Calculated properties

| Compound | Space group | Case | Method | Remark | Result |
|---|---|---|---|---|---|
| CaMg5As4 | P-3m1 | - | DFT (PBEsol) | doubtful | static dielectric constant 19 |
| L12 titanium trialuminide | - | - | DFT (PBEsol) | - | density of states within about 0.2 eV of the Fermi level 0.591 states/eV per atom; mean Fermi velocity 5.204 10⁵ m/s; Drude plasma energy (mean over directions) 5.996 eV; resistivity times mean free path, ρλ (mean over directions) 9.103 10⁻¹⁶ Ω m² |
| silver aluminum selenide (AgAlSe<sub>2</sub>) | P3m1 | - | hybrid DFT (HSE06) | - | lowest optical phonon at the zone centre (negative if imaginary) 39.57 cm⁻¹ |
| Cu2SnCl6 | R3 | +3% biaxial strain in the (0001) plane | HSE06+D3(BJ) | - | calculated band gap 2.4 eV |